Calculations on NbMnSi in P-62m with r²SCAN yield an average energy of a set of vacancies of 2.17 eV.
Calculations on SrSc3S4 in R-3m, #166 with r²SCAN yield a mass density of 3.71 g/cm3, an energy relative to the most stable decomposition products of 63 meV/atom, an energy of cohesion of 5.36 eV per atom and an electronic density of states at the Fermi level N(E_F) of 0.45 per eV per atom.
Calculations on interstitial H in Ta4NbC5 in P-3m1 with r²SCAN yield a binding energy of an extra hydrogen atom to the host lattice of -1.02 eV, a relaxation volume Ω_rel of an interstitial hydrogen atom of 2.1 Å3 and a change in total magnetic moment of the cell on adding one H atom of 0.00 μB.
Calculations on AgPt3F18 in R-3, #148 with r²SCAN yield a mass density of 4.10 g/cm3, an energy relative to the most stable decomposition products of 4 meV/atom, an energy of cohesion of 2.94 eV per atom and an electronic density of states at the Fermi level N(E_F) of 0.35 per eV per atom.